Calculated properties

Q: What does DFT-PBEsol give for diffusion of the pair of substitutional W and a vacancy on Ti sites along the (131) twin boundary in C54 TiSi2 (axes labelled shortest to longest as a, b, c) (remark: not checked against measurements)?
A: The segregation energy from the same defect in bulk TiSi2 (negative if bound) is -1.04 eV.

Q: What does RPBE give for diffusion of the interstitial O along the coherent interface of C54 TiSi2(001) with O-terminated α-quartz SiO2(0001) (supercell of 1:1 surface unit cells, 0.1° in-plane rotation, -2.9% and -3.4% strain applied to SiO2, indexed with a < b < c) (remark: the same calculation in r2SCAN missed its lab check; an idealized interface)?
A: The segregation energy from the same defect in bulk TiSi2 (negative if bound) is -2.73 eV.